First-principles data

## Tb7As3Se6 (P-31m, No. 162)
r²SCAN+rVV10 results
volume: 27.2 Å3/atom

## intermetallic TaPt9Sn2 (P63/mmc, No. 194)
DFT-r2SCAN results
modulus of rigidity (G): 62 GPa
Young's modulus: 171 GPa

## CuNiLaSrGe2N2 (Pmm2, No. 25)
DFT-PBEsol results
ρ: 6.76 g/cm³
total DOS at the Fermi energy: 0.38 per eV per atom

## MoNaSeS (01-1) (P-1, No. 2)
r²SCAN+rVV10 results
remark: may be polar
surface energy σ: 0.75 J m-2

## Mg4Sb2O9 (P-3c1, No. 165)
DFT-HSE06 results
calculated bandgap energy: 4.93 eV

## Ag3In2P3O12 (Ia-3d, No. 230), nitrogen on the oxygen site (N_O)
the study of a defect (r²SCAN, against HSE06's band edges, with one trapped carrier's self-interaction removed) results
defect formation energy for a midgap Fermi level, minimized over the allowed atomic chemical potentials: 4.21 eV

## cesium lutetium hydride Cs3LuH6 (I4/m, No. 87)
DFT-HSE06 results
calculated smallest valence-to-conduction band separation at the same k-point: 3.82 eV
calculated band gap with SOC: 3.74 eV
ρ: 3.99 g/cm³
E_compound − E_competing phases: 45 meV atom⁻¹

## Al2GeS4 (P-3m1)
r²SCAN+D4 results
bulk modulus: 39 GPa

## lithium zinc titanium oxide LiZn5Ti12O30 (Amm2, No. 38)
DFT-r2SCAN results
remark: the magnetic order is undecided
maximum local magnetic moment: 0.08 μB
saturation magnetisation μ_0M_s: 0.02 T
Fermi-level spin polarization magnitude: 85 %
energy by which FM order is favored over the best competing order: 3 meV per magnetic atom

## Ag2LiCs3TeS2 (P21/m, No. 11), start: r²SCAN
G0W0@r²SCAN results
lowest direct QP gap from one-shot GW starting from r2SCAN: 2.61 eV
minimum direct gap minus fundamental gap from G0W0 on top of r2SCAN: 0.04 eV

## PbGaF7 (P21)
DFT-r2SCAN results
modulus of rigidity (G): 45 GPa
Young's modulus: 108 GPa

## Mg3HgTe4 (P-43m)
r²SCAN+rVV10 results
volume: 33.7 Å3/atom

## Mg3RuI8 (P63mc), Li on Mg's site
the study of a defect (r²SCAN+rVV10, along one configuration coordinate) results
room-temperature linewidth of the acceptor emission band: 0.19 eV

## Y3MgNi2Bi4 (R3m)
HSE06+D3 results
calculated bandgap energy: 0.00 eV

## magnesium cadmium platinum oxide MgCdPtO4 (P4122, No. 91)
DFT-r2SCAN results
net magnetization: 0.00 μB/atom

## zirconium nickel arsenide Zr3Ni3As4 (I-43d, No. 220)
r²SCAN+rVV10 results
net magnetization: 0.00 μB/atom

## lithium gallium niobium oxide Li7GaNb2O10 (P-1, No. 2)
DFT-r2SCAN results
modulus of rigidity (G): 71 GPa
Young's modulus: 175 GPa

## zirconium nickel silicide ZrNiSi (Pnma, No. 62), (201) slab, spin polarisation off
DFT-r2SCAN results
E_vac − EF: 3.75 eV

## Na4TeO5 (011) (P-1, No. 2)
DFT-r2SCAN results
surface energy σ: 0.75 J m-2

## Al2CS (Pmc21)
DFT-r2SCAN results
modulus of rigidity (G): 72 GPa
Young's modulus: 180 GPa

## W2Y3SbO12 (Pc, No. 7)
DFT-r2SCAN results
bulk modulus: 134 GPa

## Hg26BeS27 (F-43m)
HSEsol results
volume: 24.5 Å3/atom

## GaMg2Ge2P5 (C2221, No. 20)
the study of doping limits (r²SCAN, against HSE06's band edges) results
VBM-referenced Fermi energy at the hole-doping limit: 0.81 eV
EC − EF at the n-type doping limit: 0.78 eV
min(n-type doping limit below CBM, p-type doping limit above VBM): 0.78 eV

## ruthenium osmium silicide RuOsSi4 (Cmce, No. 64)
DFT-r2SCAN results
ρ: 7.96 g/cm³
E_compound − E_competing phases: 1 meV atom⁻¹

## Zn8Al7GeSiP7S8 (R3m)
r²SCANh results
calculated band gap with SOC: 1.11 eV
ρ: 3.31 g/cm³
E_compound − E_competing phases: 83 meV atom⁻¹

## CsK3Sn2Cl8 (P1)
r²SCAN+rVV10 results
ρ: 3.03 g/cm³
E_compound − E_competing phases: 13 meV atom⁻¹

## ScBi (P63/mmc), (10-10) surface
DFT-r2SCAN results
r2SCAN molecular adsorption energy of NH3: -1.22 eV

## yttrium nickel antimonide Y2NiSb2 (P-4m2, No. 115)
DFT-r2SCAN results
ρ: 6.44 g/cm³
E_compound − E_competing phases: 21 meV atom⁻¹
energy of cohesion: 4.73 eV atom⁻¹
total DOS at the Fermi energy: 0.16 per eV per atom

## ZnLi4Ge2Te3S4 (Cc, No. 9)
r²SCAN+rVV10 results
net magnetization: 0.00 μB/atom

## scandium oxide Sc3O (P6322, No. 182)
DFT-r2SCAN results
maximum local magnetic moment: 0.21 μB
saturation magnetisation μ_0M_s: 0.00 T
Fermi-level spin polarization magnitude: 0.00 %
energy by which FM order is favored over the best competing order: -5 meV per magnetic atom

## thallium ruthenium oxide TlRu2O6 (Fd-3m, No. 227)
DFT-r2SCAN results
maximum local magnetic moment: 0.93 μB
saturation magnetisation μ_0M_s: 0.00 T
Fermi-level spin polarization magnitude: 0.00 %
energy by which FM order is favored over the best competing order: -64 meV per magnetic atom

## manganese iron germanide Mn9Fe11Ge12 (C2/m, No. 12)
DFT-r2SCAN results
modulus of rigidity (G): 62 GPa
Young's modulus: 155 GPa